## NbN (space group P-6m2), Cr migration by the vacancy mechanism, on Nb's site, paired with a vacancy of Nb, rich limits set by the pure elements or spontaneous vacancies, ignoring other compounds
PBEsol on r²SCAN geometries results
remark: the same calculation in r2SCAN missed its lab check; diffusion in real samples may be far faster
E_a for diffusion, equilibrium c_v, Nb-rich: 6.67 eV
E_a for diffusion, equilibrium c_v, N-rich: 4.01 eV

## rhodium aluminide (RhAl) (space group Pm3̄m, #221), vacancy-mediated titanium diffusion, Al sublattice, paired with V_Al, rich limits at the elemental references or the onset of spontaneous vacancy formation, other compounds not considered
r2SCAN meta-GGA results
remark: this method missed its lab check; diffusion in real samples may be far faster
E_a for diffusion, equilibrium c_v, Rh-rich: 2.75 eV
E_a for diffusion, equilibrium c_v, Al-rich: 4.53 eV

## hafnium carbide (HfC) (space group Fm3̄m, #225), vacancy-mediated indium diffusion, C sublattice, paired with V_C, rich limits at the elemental references or the onset of spontaneous vacancy formation, other compounds not considered
r2SCAN meta-GGA results
remark: this method missed its lab check; diffusion in real samples may be far faster
E_a for diffusion, equilibrium c_v, Hf-rich: 3.63 eV
E_a for diffusion, equilibrium c_v, C-rich: 5.07 eV

## tantalum carbide (TaC) (space group Fm3̄m, #225), vacancy-mediated sodium diffusion, Ta sublattice, paired with V_Ta, rich limits at the elemental references or the onset of spontaneous vacancy formation, other compounds not considered
optB86b-vdW on r²SCAN geometries results
remark: the same calculation in r2SCAN missed its lab check; diffusion in real samples may be far faster
E_a for diffusion, equilibrium c_v, Ta-rich: 8.58 eV
E_a for diffusion, equilibrium c_v, C-rich: 7.99 eV

## PtAl2 (space group Fm-3m), Rh migration by the vacancy mechanism, on Al's site, paired with a vacancy of Al, rich limits set by the pure elements or spontaneous vacancies, ignoring other compounds
optB86b-vdW on r²SCAN geometries results
remark: the same calculation in r2SCAN missed its lab check; diffusion in real samples may be far faster
E_a for diffusion, equilibrium c_v, Pt-rich: 2.08 eV
E_a for diffusion, equilibrium c_v, Al-rich: 3.41 eV

## ruthenium aluminide (RuAl) (space group Pm3̄m, #221), vacancy-mediated rhenium diffusion, from Re_Ru plus V_Ru, ground-state pair has Re moved to the Al sublattice, rich-limit chemical potentials from the elements or vanishing vacancy formation energy, competing compounds neglected
PBEsol on r²SCAN geometries results
remark: the same calculation in r2SCAN missed its lab check; an upper bound; diffusion in real samples may be far faster
E_a for diffusion, equilibrium c_v, Ru-rich: 4.06 eV
E_a for diffusion, equilibrium c_v, Al-rich: 2.80 eV

## trinickel silicide (Ni₃Si) (space group Pm3̄m, #221), vacancy-mediated lithium diffusion, Ni sublattice, paired with V_Ni, rich limits at the elemental references or the onset of spontaneous vacancy formation, other compounds not considered
PBEsol on r²SCAN geometries results
remark: the same calculation in r2SCAN missed its lab check; an upper bound; diffusion in real samples may be far faster
E_a for diffusion, equilibrium c_v, Ni-rich: 2.69 eV
E_a for diffusion, equilibrium c_v, Si-rich: 1.99 eV

## nickel disilicide (NiSi₂) (space group Fm3̄m, #225), vacancy-mediated copper diffusion, Si sublattice, paired with V_Si, rich limits at the elemental references or the onset of spontaneous vacancy formation, other compounds not considered
PBEsol on r²SCAN geometries results
remark: the same calculation in r2SCAN missed its lab check; diffusion in real samples may be far faster
E_a for diffusion, equilibrium c_v, Ni-rich: 1.78 eV
E_a for diffusion, equilibrium c_v, Si-rich: 2.46 eV